r²SCAN run on SrTeF6 (P21/c) finished: computed min. direct gap = 6.09 eV
r²SCAN run on tetragonal MgNpRuO6 (P42nm, #102) finished: computed min. direct gap = 0.76 eV
r2SCAN+U run on orthorhombic AgNiFeSnO5 (Pca21, #29) finished: computed min. direct gap = 1.63 eV
r²SCAN run on YScO2(O2) (P-1), no spin finished: computed min. direct gap = 3.94 eV
HSE06 run on SrBeO2 (I-42d) finished: computed min. direct gap = 6.55 eV
r2SCAN+U run on alpha-NaMnO2 (C2/m) finished: computed min. direct gap = 2.24 eV
r2SCAN+rVV10 run on monoclinic PtIn2GeS5 (C2/m, #12) finished: computed min. direct gap = 0.77 eV
r2SCAN+rVV10 run on YBiIn2O6 (Pmc21) finished: computed min. direct gap = 3.28 eV
HSE06 run on rhombohedral Cs2Os2O3(PO4)2 (R32, #155) finished: computed min. direct gap = 2.27 eV, calculated density = 5.36 g/cc, energy above the convex hull of competing phases = -1 meV atom⁻¹
r2SCAN+U run on monoclinic BiWO4 (P21/c, #14) finished: computed min. direct gap = 1.07 eV
HSE06 run on tetragonal MgCd2ZnTe4 (I-42m, #121) finished: computed min. direct gap = 2.04 eV, calculated density = 5.13 g/cc, energy above the convex hull of competing phases = 7 meV atom⁻¹
HSE06 run on orthorhombic Ge2MoO6 (Pbcn, #60) finished: computed min. direct gap = 1.64 eV
HSE06 run on monoclinic NaFeMoO5 (C2/c, #15) finished: computed min. direct gap = 2.94 eV, computed band gap with SOC = 2.90 eV
HSE06 run on orthorhombic Sr3VSb3 (Cmce, #64) finished: computed min. direct gap = 0.61 eV, calculated density = 4.63 g/cc
HSE06 run on Sr3Ca3Ti2Ge4O18 (P1) finished: computed min. direct gap = 4.59 eV, computed band gap with SOC = 4.59 eV
HSE06 run on trigonal As9F (P-3, #147) finished: computed min. direct gap = 1.39 eV
r2SCAN+U run on orthorhombic AgNiF3 (Pnma, #62) finished: computed min. direct gap = 2.38 eV
HSE06 run on monoclinic Be3CrMo2N6 (Cm, #8) finished: computed min. direct gap = 1.41 eV
HSE06 run on triclinic NaLiTi2H2F12 (P1, #1) finished: computed min. direct gap = 6.66 eV
r2SCAN+U run on orthorhombic Mn2Fe3F13 (Cmmm, #65) finished: computed min. direct gap = 1.27 eV
r²SCAN run on BaSrHf2N4 (P21/m) finished: computed min. direct gap = 1.81 eV
HSE06 run on tetragonal Be2SnSiAs4 (I-4, #82) finished: computed min. direct gap = 1.69 eV, computed band gap with SOC = 1.20 eV
r2SCAN+rVV10 run on In2TeSe5 (P1) finished: computed min. direct gap = 0.39 eV
HSE06 run on orthorhombic Ba3MgMn6Cu2As6Te2 (Imm2, #44) finished: computed min. direct gap = 0.35 eV
r2SCAN+rVV10 run on ZrGeTe3 (Fdd2) finished: computed min. direct gap = 0.81 eV
HSE06 run on triclinic RbSrSi2NH6F22 (P1, #1) finished: computed min. direct gap = 7.05 eV
HSE06 run on orthorhombic Sr2IrO5 (Pna21, #33) finished: computed min. direct gap = 2.12 eV
r2SCAN+U run on monoclinic Na2CrCl4 (P21/c, #14) finished: computed min. direct gap = 1.82 eV
r²SCAN run on trigonal Na9Li4Fe3Zr3Ti5O27 (P3, #143) finished: computed min. direct gap = 1.47 eV
HSE06 run on tetragonal RbNa(NO3)2 (I-42d, #122) finished: computed min. direct gap = 5.47 eV
HSE06 run on Ba4Sb2Te (I-42d) finished: computed min. direct gap = 1.58 eV
r2SCAN+rVV10 run on monoclinic ScHf(CN3)(CN2) (P21/m, #11) finished: computed min. direct gap = 0.94 eV